a-SiO₂ (4.1 OH/nm²), O atom (in C3H7O2V; bonded to C and V; accepting an H bond from O) of the adsorbed product of the step O-H* + O-VO(OiPr)2* → (O)2VO(OiPr)* + iPrOH (earlier: VO(OiPr)3 binds at O-H and loses OiPr as iPrOH), adsorbate coverage of 0.69 per nm² by r2SCAN ΔSCF on r2SCAN+rVV10 geometries (remark: its lab check passed, but had no case like this; one small patch, and a learned potential made the glass; the surface is metastable, as it has a lower form; the product may have lower forms) -> core-level O 1s binding energy (from the vacuum level of the adsorbate-free surface, calibrated to one measured line) 537.99 eV, core-level O 1s binding-energy shift (relative to the substrate's own line) -0.21 eV, initial-state part of the O 1s shift (relative to the substrate's own line) 0.88 eV, final-state (screening) part of the O 1s shift (relative to the substrate's own line) -1.09 eV
hydroxylated monoclinic HfO2(-111), with 2.3 terminal OH and 2.3 bridging OH per nm², O atom (in C6H15O3Ti; bonded to C and Ti, and to Hf of the surface) of the adsorbed product of the step O-Ti(OiPr)3* + H2O → O-Ti(OH)(OiPr)2* + iPrOH (earlier: Ti(OiPr)4 binds at O-H and loses OiPr as iPrOH), coverage 0.76 per nm² by HSE06 ΔSCF on r2SCAN+rVV10 geometries (remark: its lab check passed, but had no case like this; the product may have lower forms) -> core-level O 1s binding energy (from the vacuum level of the adsorbate-free surface, calibrated to one measured line) 536.51 eV, core-level O 1s binding-energy shift (relative to the substrate's own line) 1.32 eV
surface-hydroxylated (0001) α-Al₂O₃ (areal density of bridging OH = 15.3 nm⁻²), O atom (in a molecule with no bond to the surface; bonded to H and C; accepting an H bond from O, donating an H bond to O) of intact adsorbed 2,2,6,6-tetramethyl-3,5-heptanedione (enol), adsorbate coverage of 0.73 per nm² by PBEsol ΔSCF on r2SCAN+rVV10 geometries (remark: its lab check passed, but had no case like this) -> core-level O 1s binding energy (from the vacuum level of the adsorbate-free surface, calibrated to one measured line) 538.07 eV, core-level O 1s binding-energy shift (relative to the substrate's own line) 3.73 eV